Computed values

## trigonal La2O2S(0001)/cubic PbS(111) junction
r²SCAN+rVV10 with HSE06 band edges results
valence offset (film less substrate): -1.53 eV

## I-42d CdSnAs2(100) on I-42d MgGeAs2(001)
HSE06 results
remark: not checked against measurements
valence offset (film less substrate): 0.21 eV
conduction offset (film less substrate): -1.13 eV